First-principles data

When Ti3Si3N8 (Pm) is calculated with DFT-PBEsol, the volume is 12.0 Å³ per atom. When Li4NCl (R-3m) is calculated with DFT-PBE, the volume is 13.0 Å³ per atom.